Computed values

HSE06 ΔSCF on r²SCAN geometries run on amorphous mixed oxide of indium, gallium and zinc in the atomic proportions 1:1:2, O atom (neighbours Zn at 1.95 Å (which has 4 O), In at 2.12 Å (6 O), In at 2.14 Å (5 O), In at 2.29 Å (6 O)), defect-free, melt-quenched sample 7 (remark: not checked against measurements; a learned potential made the glass) finished: O 1s XPS binding energy shift vs. the mean over O atoms in the defect-free film = -0.27 eV
r²SCAN ΔSCF run on amorphous mixed oxide of indium, gallium and zinc in the atomic proportions 3:1:1, O atom (of those within 4 Å) whose 1s level changes most at an O vacancy holding two H (charge 0) (remark: not checked against measurements; a learned potential made the glass; some sites aren't minima in HSE06; some sites include a lasting rearrangement of the glass) finished: O 1s BE shift vs. the defect-free film's O mean (average of 8 sites) = 0.00 eV, O 1s chemical shift with respect to the average O 1s binding energy in the defect-free film, lowest of 8 sites = -0.58 eV, ΔBE(O 1s) relative to the O mean in the defect-free film (max of 8 sites) = 0.85 eV, 1σ width of the O 1s core-level shift (CLS) distribution for 8 sites = 0.55 eV
r²SCAN ΔSCF on HSE06 geometries run on nitrided SiO2 on Si(110), O atom (bonded to 2 Si at 1.62 Å with an angle of 128°; 3.1 Å from the defect's centre; 2.1 Å into the amorphous SiO2 from the interface) at an N dangling bond (backed by two Si) with O in place of the N (charge 0; 0.1 Å into the amorphous SiO2 from the interface) in a stack (remark: atoms' shifts narrowly missed their lab check; one small model of the interface) finished: ΔE_B(O 1s) relative to the same atom in the defect-free system = -0.26 eV
PBEsol ΔSCF on HSE06 geometries run on amorphous In3GaZn2O8 capped with amorphous Al2O3, O atom (bonded to 1 H at 0.98 Å, 1 Zn at 2.00 Å and 2 In at 2.11 to 2.50 Å; bonded to the added H; 6.6 Å into the amorphous In3GaZn2O8 from the other interface) at W on In's site with added H (charge +4; 7.1 Å into the amorphous In3GaZn2O8 from the interface) in a stack (remark: atoms' shifts narrowly missed their lab check; one small model of the interface; includes a wider rearrangement of the stack) finished: ΔE_B(O 1s) relative to the same atom in the defect-free system = 2.66 eV, O 1s chemical shift due to initial-state effects, relative to the same atom in the defect-free system = 2.09 eV, core-hole screening contribution to the O 1s shift with respect to the same atom in the absence of the defect = 0.57 eV
HSE06 ΔSCF run on GaN(1-100)–SiO2 interface structure, O atom (bonded to 1 Si at 1.60 Å and 1 Ga at 1.84 Å with an angle of 124°; 3.5 Å from the defect's centre; 0.7 Å into the amorphous SiO2 from the interface) at an N vacancy with added 2 H (charge 0; spin moment 1 μB; 0.3 Å into the amorphous SiO2 from the interface) in a stack (remark: atoms' shifts narrowly missed their lab check; one small model of the interface; the mean of any spin-split line; atoms move off their sites; a lower structure may be missing) finished: O 1s binding energy shift relative to the average inside the defect-free amorphous SiO2 = -1.29 eV
HSE06 ΔSCF on r²SCAN geometries run on monoclinic ZrO2 (space group P21/c), Ca on Zr's site next to a vacancy of O, charge 0, on the O site with 3 Zr at 2.05 to 2.16 Å, atom: O with 2 Zr at 1.98 to 2.08 Å and 1 Ca at 2.20 Å, 2.2 Å from the defect (remark: such values missed their lab check) finished: O 1s core-level shift relative to the same site in the perfect crystal = -0.58 eV, O 1s XPS chemical shift vs. the mean of all oxygen sites in the defect-free crystal = -0.83 eV
HSE06 ΔSCF on r²SCAN geometries run on ZrHfO4 (space group Pc), substitutional Ta impurity at the Hf site next to a Hf-site vacancy, polar orthorhombic phase, Hf and Zr in alternate (001) planes, charge -1, atom: O with 1 O at 1.48 Å and 1 Zr at 2.14 Å, 1.7 Å from the defect (remark: such values missed their lab check) finished: O 1s core-level shift relative to the same site in the perfect crystal = 1.30 eV, O 1s XPS chemical shift vs. the mean of all oxygen sites in the defect-free crystal = 1.06 eV
PBEsol ΔSCF on r²SCAN+rVV10 geometries run on fluorinated bixbyite Y2O3(111) surface (3.1 bridging F/nm²), O atom (in C5H7O2; bonded to C, and to 2 Y of the surface) of reacted acetylacetone (enol) (split into C5H7O2 (on Y) and H (on O)), 0.52 nm⁻² coverage (remark: not checked against measurements; other products may be lower) finished: O 1s binding energy shift relative to O bonded to C in gas-phase acetylacetone = -0.76 eV
HSE06 ΔSCF run on amorphous Al2O3 on (-201) β-Ga2O3, O atom (bonded to 3 Al at 1.76 to 1.84 Å; 2.2 Å from the defect's centre; 2.8 Å into the amorphous Al2O3 from the interface) at an O vacancy (charge +2; 4.4 Å into the amorphous Al2O3 from the interface) in a stack (remark: atoms' shifts narrowly missed their lab check; one small model of the interface; the glass has partly ordered) finished: ΔE_B(O 1s) relative to the same atom in the defect-free system = 2.35 eV
LAK ΔSCF on r²SCAN geometries run on amorphous Ga-Zn-O with Ga:Zn = 1:5, O atom (neighbours Zn at 1.92 Å (which has 3 O), Zn at 1.92 Å (5 O), Zn at 1.95 Å (4 O), Zn at 1.96 Å (3 O); 2.53 Å from the defect) at an O vacancy holding one H (charge -1; as H on metal; the missing O was bonded to 4 Zn; nearest metals Zn at 1.6 Å, Zn at 1.7 Å, Zn at 1.7 Å, Zn at 2.2 Å and Zn at 3.5 Å) (remark: not checked against measurements; a learned potential made the glass; metals trap two of the electrons, and in HSE06 such forms are almost never as stable as charge +1; without the cell's charged background, about 0.2 eV higher per unit of positive charge) finished: O 1s XPS binding energy shift vs. the mean over O atoms in the defect-free film = -0.43 eV
LAK ΔSCF on r²SCAN geometries run on amorphous In-Zn-O with In:Zn = 1:3, O atom (of a hydroxyl; neighbours Zn at 1.94 Å (which has 4 O), In at 2.07 Å (6 O); H at 1.001 Å; 1.0 Å from the defect) at interstitial H (charge +1; as a hydroxyl; nearest metals Zn at 2.4 Å, Zn at 2.5 Å, In at 2.6 Å, In at 2.9 Å and Zn at 2.9 Å) (remark: a learned potential made the glass; includes a lasting rearrangement of the glass; without the cell's charged background, about 0.2 eV higher per unit of positive charge) finished: O 1s XPS binding energy shift vs. the mean over O atoms in the defect-free film = 0.94 eV
r²SCAN ΔSCF run on amorphous mixed oxide of indium, gallium and zinc in the atomic proportions 1:4:1, O atom (neighbours Ga at 1.84 Å (which has 4 O), Ga at 1.97 Å (3 O), In at 2.14 Å (6 O); 2.52 Å from the defect) at an O vacancy with one H 2.6 Å away (charge -1; as H on metal; the missing O was bonded to 1 In and 2 Ga; the metals nearest to the vacant site are Ga at 1.4 Å, In at 1.9 Å, Ga at 2.1 Å, Zn at 3.1 Å and Ga at 3.4 Å) (remark: not checked against measurements; a learned potential made the glass; metals trap two of the electrons, and in HSE06 such forms are almost never as stable as charge +1; without the cell's charged background, about 0.2 eV higher per unit of positive charge) finished: O 1s XPS binding energy shift vs. the mean over O atoms in the defect-free film = -0.28 eV
PBEsol ΔSCF on HSE06 geometries run on amorphous SiO2 capped with amorphous Hf0.5Zr0.5O2, O atom (bonded to 3 Zr at 2.06 to 2.13 Å; 3.1 Å from the defect's centre; 5.5 Å into the amorphous Hf0.5Zr0.5O2 from the interface) at interstitial H (charge -2; spin moment 1 μB; 4.5 Å into the amorphous Hf0.5Zr0.5O2 from the interface) in a stack (remark: atoms' shifts narrowly missed their lab check; one small model of the interface; the mean of any spin-split line; includes a wider rearrangement of the stack) finished: ΔE_B(O 1s) relative to the same atom in the defect-free system = -0.09 eV
PBEsol ΔSCF on HSE06 geometries run on nitrogen-containing SiO2 on the ±(0001) surfaces of 4H-SiC, O atom (bonded to 2 Si at 1.64 to 1.65 Å with an angle of 133°; 1.5 Å from the defect's centre; 0.9 Å into the amorphous SiO2 from the interface at the Si face (0001) of 4H-SiC) at an O vacancy with added H (charge -1; 1.6 Å into the amorphous SiO2 from the interface at the Si face (0001) of 4H-SiC) in a stack (remark: atoms' shifts narrowly missed their lab check; one small model of the interface; a lower structure may be missing) finished: O 1s binding energy shift relative to the average inside the defect-free amorphous SiO2 = -1.25 eV, initial-state contribution to the O 1s core-level shift relative to the mean line position inside defect-free amorphous SiO2 = -0.34 eV, O 1s binding energy shift arising from final-state effects, relative to the average line inside the amorphous SiO2 in the absence of the defect = -0.91 eV
r²SCAN ΔSCF on r²SCAN+rVV10 geometries run on F/a-HfO2 at 6.7 F atoms nm⁻², O atom (bonded to C; one of 5 alike) of intact adsorbed Mo(CO)6, 0.84 nm⁻² coverage (remark: not checked against measurements; one small patch, and a learned potential made the glass; the surface is metastable, as it has a lower form) finished: ΔE_B(O 1s) vs. O bonded to C in gas-phase molybdenum hexacarbonyl = 0.02 eV, initial-state part of the O 1s shift (relative to O bonded to C in gaseous hexacarbonylmolybdenum) = 0.79 eV, final-state (screening) part of the O 1s shift (relative to O bonded to C in gaseous hexacarbonylmolybdenum) = -0.77 eV
r²SCAN ΔSCF on HSE06 geometries run on amorphous ZrO2 on amorphous Al2O3, O atom (bonded to 4 Zr at 2.15 to 2.68 Å; 5.1 Å from the defect's centre; 5.1 Å into the amorphous ZrO2 from the other interface) at an O vacancy (charge 0; 5.6 Å into the amorphous ZrO2 from the interface) in a stack (remark: atoms' shifts narrowly missed their lab check; one small model of the interface) finished: O 1s binding energy shift relative to the average inside the defect-free amorphous ZrO2 = -0.17 eV
HSE06 ΔSCF on r²SCAN geometries run on amorphous In-Zn oxide (In:Zn = 2:1), O atom (of a hydroxyl; neighbours Zn at 1.98 Å (which has 4 O), In at 2.23 Å (6 O), In at 2.27 Å (6 O); H at 0.969 Å; 0.97 Å from the defect) at an O vacancy holding two H (charge +2; as one H on metal and a hydroxyl; the missing O was bonded to 3 In and 1 Zn; nearest metals In at 2.1 Å, In at 2.1 Å, In at 2.6 Å, Zn at 2.9 Å and In at 3.2 Å) (remark: a learned potential made the glass; without the cell's charged background, about 0.2 eV higher per unit of positive charge) finished: O 1s XPS binding energy shift vs. the mean over O atoms in the defect-free film = 2.05 eV
PBEsol ΔSCF on HSE06 geometries run on amorphous Al2O3 on amorphous InGaZn4O7, O atom (bonded to 1 H at 0.99 Å and 2 Al at 1.78 to 1.85 Å; bonded to the added H; 2.4 Å into the amorphous Al2O3 from the interface) at an O vacancy with added H (charge +3; 2.6 Å into the amorphous Al2O3 from the interface) in a stack (remark: atoms' shifts narrowly missed their lab check; one small model of the interface; includes a wider rearrangement of the stack; atoms move off their sites; the passivant doesn't stay bonded at the defect) finished: O 1s binding energy shift relative to the average inside the defect-free amorphous Al2O3 = 2.11 eV, initial-state contribution to the O 1s core-level shift relative to the mean line position inside defect-free amorphous Al2O3 = 1.65 eV, O 1s binding energy shift arising from final-state effects, relative to the average line inside the amorphous Al2O3 in the absence of the defect = 0.46 eV
r²SCAN ΔSCF run on amorphous Ga-Zn oxide (Ga:Zn = 1:1), O atom (of a hydroxyl; neighbours Ga at 1.89 Å (which has 4 O), Ga at 2.15 Å (5 O); H at 0.999 Å; 1.0 Å from the defect) at interstitial H (charge +1; as a hydroxyl; nearest metals Ga at 2.4 Å, Zn at 2.6 Å, Zn at 2.6 Å, Ga at 2.6 Å and Zn at 2.7 Å) (remark: a learned potential made the glass; without the cell's charged background, about 0.2 eV higher per unit of positive charge) finished: O 1s XPS binding energy shift vs. the mean over O atoms in the defect-free film = 1.27 eV
PBEsol ΔSCF on r²SCAN geometries run on rhombohedral perovskite AlLaO3, substitutional Hf impurity at the Al site next to an Al-site vacancy, charge -2, atom: O with 1 Al at 1.80 Å and 4 La at 2.38 to 2.73 Å, 2.1 Å from the defect (remark: such values missed their lab check) finished: E_B(O 1s) − E_B(O 1s, perfect crystal) = -1.06 eV
LAK ΔSCF on r²SCAN geometries run on amorphous In-Ga-O with In:Ga = 1:2, O atom (neighbours Ga at 1.86 Å (which has 4 O), Ga at 1.89 Å (4 O), In at 2.17 Å (6 O)), defect-free, melt-quenched sample 7 (remark: not checked against measurements; a learned potential made the glass) finished: O 1s XPS binding energy shift vs. the mean over O atoms in the defect-free film = 0.10 eV
r²SCAN ΔSCF run on hexagonal BN, substitutional Be impurity at the B site next to a substitutional O impurity at the N site, at the measured lattice, charge 0, atom: O with 2 B at 1.44 Å and 1 Be at 1.58 Å, part of the defect (remark: such values missed their lab check) finished: ΔE_B(O 1s) relative to O_N (q = +1) = -2.02 eV, O 1s initial-state CLS vs. O_N (q = +1) = -2.24 eV, O 1s XPS shift due to final-state effects (referenced to oxygen substituting for nitrogen in the +1 charge state) = 0.22 eV
HSE06 ΔSCF on r²SCAN geometries run on amorphous In-Ga-O with In:Ga = 1:5, O atom (neighbours Ga at 1.93 Å (which has 4 O), Ga at 1.96 Å (4 O), Ga at 2.00 Å (5 O); 1.98 Å from the defect) at an O vacancy (charge +2; the missing O was bonded to 3 Ga; nearest metals Ga at 1.8 Å, Ga at 2.0 Å, Ga at 2.3 Å, Ga at 2.5 Å and Ga at 3.2 Å) (remark: not checked against measurements; a learned potential made the glass; includes a lasting rearrangement of the glass; without the cell's charged background, about 0.2 eV higher per unit of positive charge) finished: O 1s XPS binding energy shift vs. the mean over O atoms in the defect-free film = 0.41 eV
HSE06 ΔSCF run on amorphous HfO2 on amorphous In3GaZn2O8, O atom (bonded to 1 H at 0.98 Å, 1 Zn at 1.99 Å and 1 Hf at 2.12 Å; bonded to the added H; 0.1 Å into the amorphous HfO2 from the interface) at an O vacancy with added 2 H (charge +4; at the interface) in a stack (remark: atoms' shifts narrowly missed their lab check; one small model of the interface; includes a wider rearrangement of the stack; the passivant doesn't stay bonded at the defect) finished: O 1s binding energy shift relative to the average inside the defect-free amorphous HfO2 = 2.34 eV